DFT results

formula & symmetry & system & theory & remark & theoretical band-gap energy [eV] \\
\hline
rhombohedral ordered ZrSe$_{0.25}$S$_{1.75}$ & R3m, rhombohedral & - & r2SCANh & - & 1.16 \\
orthorhombic Be$_{2}$SbN$_{3}$ & Cmc2$_{1}$, orthorhombic & - & HSE06 & - & 3.24 \\
Ti4Ta2C5 & C2/m & - & AM05 & - & 0.00 \\
orthorhombic ScPb & Pnma, orthorhombic & - & MS-B86bl & - & 0.00 \\
HfCoAl2 & - & (001) film, about 13 Å thick (on the ordered crystal's own axes), with Ga for the outermost Al & HSE06 & - & 0.00 \\
(100)-oriented orthorhombic Sc$_{2}$Se surface & Pnma, orthorhombic & 3.6 Å film & HSE06 & doubtful & 0.25 \\
(010)-oriented orthorhombic Sc$_{3}$RhCo$_{2}$Ge$_{3}$ surface & Amm2, orthorhombic & 5.5 Å film & r2SCAN & - & 0.00 \\
tetragonal ordered Rb$_{0.5}$K$_{0.5}$N$_{3}$ & I422, tetragonal & - & GW (G0W0 from r2SCAN) & - & 7.28 \\